Computed values

* Cu₃NbO₁₆P₄ (Pm): r2SCAN average Bader volume per Cu atom 9.2 Å³, average Bader volume per Nb atom 9.3 Å³, average Bader volume per P atom 2.8 Å³, average Bader volume per O atom 14.5 Å³
* thallium gadolinium manganese selenide (TlGdMnSe₃) (Cmcm): r2SCAN+rVV10 average Bader volume per Tl atom 30.5 Å³, average Bader volume per Gd atom 17.3 Å³, average Bader volume per Mn atom 13.8 Å³, average Bader volume per Se atom 34.0 Å³
* cesium yttrium thorium telluride (Cs₃Y₃ThTe₈) (R3̄m): r2SCAN+rVV10 average Bader volume per Cs atom 40.3 Å³, average Bader volume per Y atom 16.6 Å³, average Bader volume per Th atom 24.0 Å³, average Bader volume per Te atom 50.2 Å³
* TaRh₃ intermetallic (R3̄m): r2SCAN average Bader volume per Ta atom 12.2 Å³, average Bader volume per Rh atom 15.2 Å³
* Pt2InSn (Pmmn): r2SCAN average Bader volume per Pt atom 22.7 Å³, average Bader volume per In atom 17.9 Å³, average Bader volume per Sn atom 17.9 Å³
* cobalt platinum telluride (Co₂PtTe₄) (Fd3̄m): r2SCAN average Bader volume per Co atom 12.3 Å³, average Bader volume per Pt atom 26.5 Å³, average Bader volume per Te atom 26.0 Å³
* LaAl4Am3O12 (C2): r2SCAN average Bader volume per La atom 16.3 Å³, average Bader volume per Al atom 3.1 Å³, average Bader volume per Am atom 16.1 Å³, average Bader volume per O atom 11.4 Å³
* AsSeY₂ (I4₁/amd): r2SCAN average Bader volume per Y atom 15.8 Å³, average Bader volume per As atom 33.6 Å³, average Bader volume per Se atom 31.9 Å³
* NbWMo intermetallic (I4mm): r2SCAN average Bader volume per Nb atom 14.5 Å³, average Bader volume per W atom 18.3 Å³, average Bader volume per Mo atom 16.6 Å³
* LaPtCuSn2 (P4/nmm): r2SCAN average Bader volume per La atom 23.2 Å³, average Bader volume per Pt atom 26.4 Å³, average Bader volume per Cu atom 17.2 Å³, average Bader volume per Sn atom 22.0 Å³
* CuGeO₆Te (C2/c): r2SCAN+U average Bader volume per Cu atom 9.7 Å³, average Bader volume per Ge atom 6.0 Å³, average Bader volume per Te atom 8.4 Å³, average Bader volume per O atom 12.2 Å³
* Ni2PtAl3 (P-3m1): r2SCAN average Bader volume per Ni atom 16.5 Å³, average Bader volume per Pt atom 26.6 Å³, average Bader volume per Al atom 5.5 Å³
* monoclinic O₃V₂: r2SCAN+U average Bader volume per V atom 7.9 Å³, average Bader volume per O atom 11.6 Å³
* CsCmTe₂ (R3̄m): r2SCAN+rVV10 average Bader volume per Cs atom 40.3 Å³, mean Bader volume per curium atom 22.5 Å³, average Bader volume per Te atom 49.0 Å³
* H₂Na₂SSe (Pmc2₁): r2SCAN average Bader volume per Na atom 11.1 Å³, average Bader volume per H atom 9.8 Å³, average Bader volume per Se atom 49.3 Å³, average Bader volume per S atom 43.9 Å³
* copper vanadium fluoride (CuV₂F₁₂) (P1̄): r2SCAN+U+rVV10 average Bader volume per Cu atom 8.7 Å³, average Bader volume per V atom 5.8 Å³, average Bader volume per F atom 13.3 Å³